| formula | space group | system | method | remark | result |
|---|---|---|---|---|---|
| ScPb₂NbO₆ | Pmm2 | shear strain of +3% between the [010] and [001] directions | SevenNet-0 (machine-learned potential) | doubtful: the cells may differ in a second way, such as a distortion that only some of them made, so their differences needn't come from the stated change | strain energy per atom 1.578 meV per atom; shear stress σ_s 1.176 GPa |
| 3R-WS2 | R3m | -0.75% biaxial strain in the (0001) plane | PET-OMat-S+D3(BJ) (machine-learned potential) | - | strain energy per atom 1.847 meV per atom; mean in-plane stress (negative in compression) -2.188 GPa |
| ordered Hg₀.₅Zn₀.₅S | P3m1 | -0.5% biaxial strain parallel to (101̄0) | PBE+D3(BJ) | - | strain energy per atom 0.329 meV per atom; mean in-plane stress (negative in compression) -0.459 GPa |
| TiNbGe₂ | Amm2 | +1.5% biaxial (100) strain at constant perpendicular cell length | LDA | doubtful: it includes the strain energy of another functional's geometry | strain energy per atom 16.10 meV per atom |
| ordered CdTe₀.₅Se₀.₅ | Cm | uniaxially strained by -3% along [010] | bond-order (force field) | - | strain energy per atom 3.723 meV per atom; longitudinal stress in uniaxial tension (+) or compression (−) -1.357 GPa |
| ordered W₀.₂₅Mo₀.₇₅Te₂ | Pmm2 | +1% biaxial strain parallel to (010) | rev-vdW-DF2 | - | strain energy per atom 2.442 meV per atom; mean in-plane stress (negative in compression) 1.490 GPa |
| TiGeSi₂N₄O₂ | P1 | uniaxially strained by +2.4% along [010] | MACE-MPA-0 (machine-learned potential) | - | strain energy per atom 3.547 meV per atom; longitudinal stress in uniaxial tension (+) or compression (−) 3.541 GPa |
| MnTe | P63/mmc | -2% uniaxial strain along [11-20] | MACE-MPA-0 (machine-learned potential) | not the ground state | strain energy per atom 1.382 meV per atom; longitudinal stress in uniaxial tension (+) or compression (−) -0.925 GPa |
| alpha-quartz-type aluminium phosphate | - | +0.8% biaxial strain parallel to (0001) | PBEsol | - | strain energy per atom 0.076 meV per atom; mean in-plane stress (negative in compression) 0.524 GPa |
| CsSrCl3 | Cm | +0.75% uniaxial strain along [100] | PBEsol | - | strain energy per atom 0.081 meV per atom; longitudinal stress in uniaxial tension (+) or compression (−) 0.133 GPa |
| α-quartz silica | - | -3% biaxial (0001) strain at constant perpendicular cell length | PBE | - | strain energy per atom 7.572 meV per atom; mean in-plane stress (negative in compression) -2.759 GPa |
| Ta₃Ti₂V₂C₇ | R3̄m | -0.75% biaxial strain parallel to (112̄0) | PET-MAD-S 1.6 (machine-learned potential) | - | strain energy per atom 1.735 meV per atom; mean in-plane stress (negative in compression) -3.672 GPa |